First-principles data

Crystal  System  Theory  Remark  P 2p XPS chemical shift relative to the defect-free host [eV]
zinc-blende InP  complex formed by a substitutional C impurity at the P site and P on the In site, charge -1, atom: P with 1 C at 1.73 Å, part of the defect  PBEsol ΔSCF on r2SCAN geometries  such values missed their lab check, which had only other elements; one k-point can split like atoms by about 0.3 eV  1.00